DFT results

ReSeTe, sheet | r²SCAN | electron affinity (EA) 3.84 eV
lanthanum nickel silver silicide LaNiAgSi2 in P4/nmm, no. 129, neutral vacant La site, periodic cell with 30 atoms | r²SCAN | near-Fermi-level density of states (DOS, window half-width ≈ 0.4 eV) 0.419 states/eV per atom
Ti3VCN3(11-20) in R3m, no. 160, 7.4-Å-thick slab | HSE (remark: doubtful: it includes the strain energy of another functional's geometry) | surface energy per unit area 2.90 J/m²
V-Ni compound V2Ni3 in Cmcm, no. 63 | MEAM (force field) (remark: doubtful: it relaxed to a cell whose proportions differ from the given one's by over 8%) | atomic volume 12.5 Å^3/atom
ordered Hf2.75Ti0.25N4 in Pm, no. 6 | GGA-PBEsol (remark: doubtful) | one-third of the trace of the high-frequency dielectric tensor 10.57 | isotropically averaged refractive index n(λ → ∞) 3.251
In3AsS3(0 1 0) in Cm, no. 8, 4.0-Å-thick slab | HSE | theoretical energy gap 2.25 eV
Ta-Mn-Co compound TaMnCo2 in Fm-3m, no. 225, (1 1 0) slab, 6.2-Å-thick slab | HSE | theoretical energy gap 0.00 eV
calcium rhodium germanide CaRhGe2 in C2/m, no. 12, Ru atom occupying a Rh lattice site, on 1 of 8 sublattice sites | MS-B86bl | near-Fermi-level density of states (DOS, window half-width ≈ 0.4 eV) 0.503 states/eV per atom
lanthanum titanium oxide La2Ti2O7 in C2/m, no. 12, (1 1 0) slab, 5.8-Å-thick slab | HSE | theoretical energy gap 5.07 eV; vs experiment: bulk La2Ti2O7 (monoclinic perovskite, P21): band gap 3.8 eV
Ga2BAs3(1 0 0) in I-4m2, no. 119, 3.8-Å-thick slab | LDA | electron affinity (EA) 4.00 eV
TaMoSi in P-62m, Sb substituting for Si (6-fold site), 1 in 9 | optB88-vdW | near-Fermi-level density of states (DOS, window half-width ≈ 0.4 eV) 0.370 states/eV per atom
TaNb3Ru12 in Im-3m | LDA (remark: doubtful: it includes the strain energy of another functional's geometry) | ΔE_mix vs. Pm-3m NbRu3 and Pm-3m TaRu3 -0.467 meV atom⁻¹
ZrNbCGe in P-3m1, (11-20) surface, 4.9 Å film | HSE | work function 3.59 eV
Sc-V-Fe compound ScVFe2 in P4/mmm, no. 123 | WC (remark: doubtful: it includes the strain energy of another functional's geometry) | formation energy per atom -0.16 eV atom⁻¹
Hf4CN3 in P4/mmm, no. 123, neutral vacant N site (site 1 of 2), periodic cell with 32 atoms | HSE | near-Fermi-level density of states (DOS, window half-width ≈ 0.4 eV) 0.260 states/eV per atom
lutetium scandium hafnium oxide LuScHfO5 in Cmc21, no. 36 | r²SCAN | cell parameter a 3.968 Å | cell length b 10.55 Å | lattice constant c 10.77 Å